{"compound": "pair of neutral Sc and Pd atoms in vacuum", "system": "lowest electronic state found, relative to the separate atoms", "method": "scalar-relativistic LDA", "remark": "not checked against measurements", "E_int at R = 2 Å [eV]": -4.210}
{"compound": "2×1-reconstructed Si(001), otherwise H-terminated", "system": "reaction SiH2Cl2(g) → SiHCl2* + H* (dissociative adsorption) at neighbouring atoms of two dimers in one row (bare Si and bare Si), 2.36 nm² cell", "method": "HSE06-D3(BJ)//r2SCAN+rVV10", "remark": "r2SCAN+rVV10 missed its lab check on barriers; a barrierless path may exist", "activation energy from the adsorbed state [eV]": 0.14, "relative energy of the transition state (zero = separated reactants) [eV]": -0.44, "backward reaction barrier [eV]": 2.34, "Ea,overall (largest energy increase from any state to a later one) [eV]": 0.14}
{"compound": "lone rhodium adatom on suspended monolayer 1H-MoTe2 with one oxygen dopant replacing an Te atom of the upper face", "method": "r2SCAN+rVV10", "remark": "this method missed its lab check", "binding strength at the deepest site, measured from the isolated atom (positive if bound) [eV]": 3.75, "energy at the top of the pass-through barrier, relative to the atom far from the sheet [eV]": -2.54, "most favourable site energy per Rh atom relative to bulk Rh [eV]": 2.04, "relative energy of the pass-through transition state (zero: Rh atom in its bulk) [eV]": 3.25, "relative energy of the deepest site (zero: adatom on pristine sheet) [eV]": -0.67, "saddle-point energy for permeation through the sheet, relative to an adatom on the pristine sheet [eV]": 0.53}
{"compound": "gaseous SiF3(SH)", "system": "name: trifluoro(sulfanyl)silane", "method": "PBE0-D3(BJ)//ωB97X-D3(BJ)", "remark": "not checked against measurements", "vertical ionisation energy (VIE) [eV]": 11.09, "adiabatic ionisation energy [eV]": 10.57, "EA (adiabatic, anion made up of loosely associated fragments) [eV]": 0.11, "VDE of the anionic complex of weakly interacting fragments [eV]": 3.23}
{"compound": "single W adatom on Ta(110) with Si in a quarter of its top layer", "method": "RPBE", "remark": "not checked against measurements; the adatom is metastable, as it's lower once it enters or rearranges the surface; the added element's arrangement is assumed", "hopping diffusion barrier E_hop along the lowest-barrier direction [eV]": 1.643}
{"compound": "amorphous In-Ga-Zn oxide (In:Ga:Zn = 2:2:1)", "system": "98 O atoms, defect-free, quenched sample 1", "method": "r2SCAN", "remark": "not checked against measurements; a learned potential made the glass", "initial-state ΔBE(O 1s), avg. of the 4 atoms bonded to 3 In + 1 Zn vs. avg. of all O [eV]": -0.13, "initial-state ΔBE(O 1s), avg. of the 15 atoms bonded to 1 In + 2 Ga vs. avg. of all O [eV]": 0.05, "mean initial-state O 1s BE shift from the all-site mean for the 6 sites with 1 In, 2 Ga and 1 Zn nearest neighbours [eV]": 0.33, "mean initial-state O 1s BE shift from the all-site mean for the 15 sites with 1 In, 1 Ga and 1 Zn nearest neighbours [eV]": -0.20, "mean initial-state O 1s BE shift from the all-site mean for the 3 sites with 1 In, 1 Ga and 2 Zn nearest neighbours [eV]": 0.18}
{"compound": "amorphous In-Ga-Zn-O (In:Ga:Zn = 5:1:6)", "system": "O atom (bonded to 3 In; 2.80 Å from the defect) at an O vacancy holding one H (charge -1; as H on metal; the missing O was bonded to 2 In and 2 Zn; nearest metals Zn at 1.8 Å, In at 2.0 Å, Zn at 2.3 Å, In at 2.7 Å and In at 3.7 Å)", "method": "LAK on r2SCAN geometries", "remark": "such values missed their lab check; a learned potential made the glass; it may ionize in a larger cell; metals trap two of the electrons, and in HSE06 such forms are almost never as stable as charge +1", "¹⁷O C_Q [MHz]": 4.11}
{"compound": "aqueous cleavage of the Sb-O bond of Sb(OH)2-OSb(OH)2 (a cluster model of the native oxide of a III-V compound of Sb) by water", "system": "3 further explicit waters, in pure water, associative path", "method": "r2SCAN-D4/SMD//B3LYP-D4", "remark": "this method missed its lab check; in ωB97M-V/SMD it lies below a neighboring minimum, so is no barrier from that side", "G_rel of the 2nd TS (H transfer, 25 °C, reference: reactants at infinite separation) [kJ mol⁻¹]": 44.4}